First-principles data

bare W(110) versus amorphous Si₃N₄ with 4.3 NH₂ and 4.3 NH per nm², initial uptake of Mo(C6H6)2 after the inhibitor (dimethylamino)trimethylsilane (100 Pa; a layer with a one-molecule gap in each cell wherever it stays), 10 Pa precursor partial pressure; transition-state theory on r²SCAN+rVV10 (no better than guessing on published processes) (remark: this method missed its lab check on sticking probabilities; first steps on ideal surfaces, not a film's selectivity; one patch of a glass that a learned potential made; the limits are for a further step that takes 1 s or no time; the slab has a lower form; this approach missed its lab check on selectivity; uptake on Si3N4 may be too low; uptake on W(110) may be too high); lower limit of log10 r_uptake(W(110)) − log10 r_uptake(Si₃N₄) at 150 °C: 16.8; lower limit of log10 r_uptake(W(110)) − log10 r_uptake(Si₃N₄) at 250 °C: 14.5; lower limit of log10 r_uptake(W(110)) − log10 r_uptake(Si₃N₄) at 350 °C: 13.0; upper estimate of log10 of the uptake rate on W(110) relative to Si₃N₄ at 150 °C: 20.4; upper estimate of log10 of the uptake rate on W(110) relative to Si₃N₄ at 250 °C: 17.4; upper estimate of log10 of the uptake rate on W(110) relative to Si₃N₄ at 350 °C: 15.2